[DFT-r2SCAN] Ta4Ru2CoCu in Amm2: density of electronic states g(E) within roughly 0.2 eV on either side of the Fermi level = 0.566 states/eV per atom, near-EF spin polarization = 14.25 %, maximum spin magnetic moment on a single atom = 1.709 μB
[DFT-r2SCAN] Pt₅NiAu₄ in P4/mmm: density of electronic states g(E) within roughly 0.2 eV on either side of the Fermi level = 0.655 states/eV per atom, near-EF spin polarization = -19.97 %, maximum spin magnetic moment on a single atom = 1.075 μB